Computed values

hafnium silicate (#141), Si_Hf–V_Hf complex, charge 0, spin 1, about C1 symmetry, nucleus: Si with 4 O at 1.59 to 1.67 Å, part of the defect, 3.97 Å from the atom with the most spin by DD-PBE0 on HSE06 geometries => atomic spin population (Voronoi partitioning) 0.000 electrons